DFT results

Within DFT (r2SCAN), BaPtGe2 in Cmcm is found to have a plasma frequency ω_p of 4.11 eV, a root-mean-square Fermi velocity of 5.39 ×10⁵ m/s, a ρλ of 16.7 ×10⁻¹⁶ Ω m², a plasma frequency along the direction where it is lowest of 2.21 eV, a maximum Drude plasma frequency of 5.23 eV and a resistivity scaling figure of merit ρλ for the best axis of 10.4 ×10⁻¹⁶ Ω m².

YCrW2O8 in No. 13 was studied in r2SCAN+U, where its average Y Bader charge equals 2.28 e, its average Cr Bader charge equals 1.89 e, its average W Bader charge equals 2.89 e and its average O Bader charge equals -1.25 e.